Computed values

| formula | space group | method | remark | excess enthalpy over a mechanical mixture of P4/mmm Sc2RuPd and P4/mmm Sc2FePd [meV per atom] |
|---|---|---|---|---|
| Sc4FeRuPd2 | P4/mmm | WC | doubtful: it includes the strain energy of another functional's geometry | 5.289 |